DFT results

According to HSE06, Cs2F6LiRh in Fm-3m (with the lattice vectors of Rb2LiRhF6) has a calculated minimum vertical band gap of 4.462 eV and a median photon energy hν for optical transitions of 14.77 eV. At the DD-r²SCANH level, C10H18 in P21/c (at p = 0.5 GPa) shows a calculated minimum vertical band gap of 9.640 eV. According to HSE06, AlAsInSb in R3m has a calculated minimum vertical band gap of 0.210 eV. According to HSE06, Cl6InNa3 in R3 (at p = 4 GPa) has a calculated minimum vertical band gap of 5.434 eV.